First-principles data

| Compound | System | Functional | Remark | Result |
|---|---|---|---|---|
| amorphous InGaZnO4 | O atom (bonded to 2 In, 1 Ga and 1 Zn; 2.60 Å from the defect) at an O vacancy holding two H (charge 0; as two H on metals; the missing O was bonded to 3 In and 1 Zn; nearest metals Zn at 1.9 Å, In at 2.2 Å, In at 2.2 Å, In at 2.3 Å and Zn at 3.0 Å) | DFT-r2SCAN | such values missed their lab check; a learned potential made the glass; the sign means little, as η is near 1 | quadrupole coupling C_Q of ¹⁷O -3.07 MHz; field-gradient asymmetry η 0.97 |
| aqueous-phase reaction between HF and SiH(GeH₃)₃ forming SiHF(GeH₃)₂ and GeH₄ | un-ionized molecules at 1 M in pure water, without explicit solvation | ωB97M-V/SMD//B3LYP-D4 | checked against only a few measurements; the continuum hydrates HF too weakly | Gibbs energy of reaction at 25 °C -82.4 kJ/mol; electronic energy of reaction -71.8 kJ/mol |
| clean tungsten (110) surface | ZrCl4 adsorbed on a full inhibitor layer of aniline (bound by aniline → C6H6N* + ½ H2; 2.0 per nm²), 10 Pa gas pressure, 1.48 nm² cell | transition-state theory on optB88-vdW//r²SCAN+rVV10 | not checked against measurements; the reference layer relaxed to a lower form; with estimated vibrations | log10 of the equilibrium fractional coverage by the intact molecule, ignoring reactions (250 °C) 0.0 |
| reaction WCl₅(g) + e⁻ → WCl₄(g) + Cl⁻(g) | - | ωB97M-V//ωB97X-D3(BJ) | not checked against measurements | thermochemical threshold energy at 0 K -0.94 eV |
| one added water molecule (whole or as two hydroxyls) in amorphous In-Ga oxide (In:Ga = 1:1) | at a site beside a void where it rests at charge 0 as two hydroxyls, with O bonded to In at 2.12 Å, In at 2.17 Å, and O bonded to Ga at 1.99 Å, Ga at 2.09 Å, In at 2.27 Å, Fermi level at the conduction band minimum, against water vapour | HSE06 (relaxed in HSE06) | a learned potential made the glass; not checked against measurements, and a related check on crystals missed; without dispersion; one site in one model; includes a lasting rearrangement of the glass | formation energy (charge 0) -0.52 eV |
| gas-phase reaction WI3 → WI2 + I | - | r²SCAN+rVV10//PBE0-D3(BJ) | not checked against measurements | reaction enthalpy at 298 K 298.4 kJ/mol |
| gaseous Ti(OiPr)4 | name: tetraisopropoxotitanium (TTIP) | r²SCAN-D4//ωB97X-D3(BJ) | not checked against measurements | vertical ionization energy 8.30 eV; adiabatic ionization energy 8.15 eV; adiabatic electron affinity 0.11 eV; anion vertical detachment energy 0.77 eV |
| wurtzite-structure Al₀.₆₇Sc₀.₃₃N with 4.17% of its cation sites occupied by B | fully relaxed, single Al₃₀Sc₁₆B₂N₄₈ SQS | DFT-r2SCAN | - | longitudinal sound speed along c at open circuit 8.89 km/s |
| hydroxylated monoclinic ZrO2(-111), with 4.5 bridging OH per nm² | reaction [C4H11O3P]* + Ru(tmm)(CO)3 → [C4H11O3P]Ru(tmm)(CO)2* + CO (Ru(tmm)(CO)3 = tricarbonyl(trimethylenemethane)ruthenium) at a full inhibitor layer of butylphosphonic acid (bound by BuPO3H2 + OH* → PC4H10O3* + H2O; 4.5 per nm²), 1.33 nm² cell | r²SCAN+rVV10 | not checked against measurements; an unconfirmed saddle; the reference layer relaxed to a lower form | transition-state energy (relative to the separated reactants) 1.51 eV; activation barrier (from the adsorbed state) 2.12 eV |
| gaseous LiCp | name: (cyclopentadienyl)lithium | ωB97M-V//ωB97X-D3(BJ) | not checked against measurements | vertical ionization energy 8.06 eV; adiabatic ionization energy 7.59 eV |
| gas-phase reaction Ru(C2H5)Cp(CO)2 + B(OH)(OSiH3)2 → Ru(OB(OSiH3)2)Cp(CO)2 + C2H6 | second reactant: a molecular model of boron's hydroxyl; surface modeled: silica | ωB97M-V//ωB97X-D3(BJ) | - | Eckart tunneling factor at the highest transition state (100 °C) 1.2; Eckart tunneling factor at the highest transition state (200 °C) 1.1; Eckart tunneling factor at the highest transition state (300 °C) 1.1; Eckart tunneling factor at the highest transition state (400 °C) 1.1 |
| a free-standing (0001) film of 8 cation layers cut from layered hexagonal (P63/mmc) AlN | indexed on a 3.3 × 3.3 × 4.1 Å cell, bare | one-shot HSE06 on r²SCAN+rVV10 orbitals and geometries | not checked against measurements | surface energy (mean of both faces) 0.89 J/m²; energy relative to the bulk wurtzite (P63mc) phase 356.7 meV per cation; energy of the crystal that it was cut from relative to the bulk wurtzite (P63mc) phase 227.3 meV per cation |